First-principles data

Task: estimate the r2SCAN result for LaSbS2F2 [Pmn21] (+2.25% biaxial strain in the (001) plane) (remark: without LO-TO splitting).
Answer: highest zone-center phonon frequency 386 cm-1

Q: What does r2SCAN+D4 give for ordered Al2Se1.5S1.5 [Cm] (remark: doubtful: it includes the strain energy of another functional's geometry)?
A: The energy of mixing from Al2Se3 and Al2S3 in the P3m1 structure is 12.05 meV/atom.

Q: What does HSE06 give for PbZnSeTe [R3m]?
A: The volume is 34 Å³/atom.

Task: estimate the HSE06 result for HfTiNS [P63mc].
Answer: density of states within about 0.2 eV of the Fermi level 0.340 states/eV per atom

Q: What does rVV10 give for MoSeTe [P6_3mc]?
A: The elastic constant C44 is 16.13 GPa and the Poisson's ratio (Hill average) is 0.234.

Task: estimate the HSE12 result for ZnMn4S2Te3 [R3m] (on the lattice of ZnCd4S2Te3).
Answer: largest spin moment on one atom 4.733 μB

Q: What does r2SCAN give for zinc metagermanate (ZnGeO3) [Amm2] (+0.8% uniaxial strain along [010])?
A: The volume is 14 Å³/atom.

Task: estimate the HSE06 result for V4NiGa [Cmmm].
Answer: density of states within about 0.2 eV of the Fermi level 0.818 states/eV per atom

Task: estimate the PBEsol result for V2PtC [R3m].
Answer: lowest optical phonon at the zone centre (negative if imaginary) 118.7 cm⁻¹

Task: estimate the HSE06 result for ZrTiNbN3 [I4mm].
Answer: volume 11 Å³/atom

Q: What does r2SCAN give for BaCa2Br6 [P-31m] (+2.4% uniaxial strain along [0001], other dimensions held)?
A: The energy relative to the unstrained cell is 1.544 meV/atom and the uniaxial stress, positive in tension is 0.549 GPa.

Task: estimate the LDA result for TiGeS2Se2 [P-3m1].
Answer: volume 19 Å³/atom